DFT results

Compound & Case & Theory & Remark & Binding energy (positive if bound) relative to 2 separate atoms of interstitial F 5.9 Å into the amorphous SiO2 (Fermi level at mid-gap of orthorhombic Hf0.5Zr0.5O2) [eV] & Binding energy (positive if bound) relative to 2 separate atoms of interstitial F 5.9 Å into the amorphous SiO2 (Fermi level at the CBM of orthorhombic Hf0.5Zr0.5O2) [eV] \\
\hline
O vacancy with added 2 F near the interface of orthorhombic Hf0.5Zr0.5O2(100) on amorphous SiO2 & located 0.3 Å inside the orthorhombic Hf$_{0.5}$Zr$_{0.5}$O$_{2}$ layer from interface 1 & HSE06 hybrid DFT & one site in one model; not checked against measurements & 4.30 & -0.18 \\